When VRbBrCl4 (space group C2/m) is calculated with r2SCAN+U+rVV10, the average electron effective mass is 28.00 m_e.
When CdBiAgF6 (space group P-6) is calculated with r²SCAN, the average electron effective mass is 1.10 m_e.
We ran r2SCAN+rVV10 on SnHg2Br6 (space group P-1) and found that its average electron effective mass is 1.10 m_e.
We ran r²SCAN on Zr3Lu4O12 (space group P1) and found that its average electron effective mass is 4.40 m_e.